When Cu5NiSn2 (space group I4/mmm) is calculated with r2SCAN meta-GGA, the average volume per atom is 13.7 Å³/atom.
We ran r2SCAN+rVV10 on Ga4Pb (space group I4/m) (remark: doubtful: it includes the strain energy of another functional's geometry) and found that its E_f is 0.13 eV per atom.
When Nb3MoRu2 (space group P4/mmm) is calculated with r2SCAN meta-GGA, the average volume per atom is 16.1 Å³/atom.
We ran mBEEF on Ir2B3 (space group P63/mmc) and found that its average volume per atom is 9.9 Å³/atom.